Simulation summary

Task: estimate the r²SCAN result for ScNbO4 (P-4m2) (remark: without LO-TO splitting).
Answer: highest zone-center phonon 666 cm-1

Q: What does GGA-PBE give for Cd3SSe2 (P3m1) (remark: without LO-TO splitting)?
A: The highest zone-center phonon is 256 cm-1.